Calculated properties

## Ti5GeSb2 (space group I4/mcm), (101) surface, 11.5 Å film
BEEF-vdW results
density of states within about 0.2 eV of the Fermi energy: 1.138 states/eV per atom

## hexagonal Ag6CaY2 (space group P6/mmm, #191), (10-10)-oriented surface, 14.0 Å thick layer
HSE06 results
remark: doubtful: it includes the strain energy of another functional's geometry
surface formation energy: 1.0 J m⁻²

## HfAuAl (space group P63/mmc), neutral Hf vacancy, 36-atom cell
r2SCAN results
density of states within about 0.4 eV of the Fermi energy: 0.509 states/eV per atom

## tetragonal In5Ir (space group I4/mcm, #140)
PBEsol results
density of states within about 0.4 eV of the Fermi energy: 0.384 states/eV per atom

## Ca3SiO5 (space group P63mc), Ge substituting for Si, 1 in 4
HSE06 results
remark: doubtful: it includes the strain energy of another functional's geometry
energy of substitution: 3.7 eV

## Cu2Ni3Ge2 (space group R-3m)
r2SCAN results
cell parameter a: 3.963 Å
lattice parameter c: 18.67 Å
mass per unit volume: 8.796 g/cm^3
mean NN distance: 2.392 Å
min. internuclear distance: 2.293 Å

## hexagonal GaIrV (space group P-62m, #189)
EV93 results
density of states within about 0.2 eV of the Fermi energy: 0.530 states/eV per atom

## orthorhombic Mo4Nb3Ti (space group Pmmm, #47)
r2SCAN results
density of states within about 0.4 eV of the Fermi energy: 0.942 states/eV per atom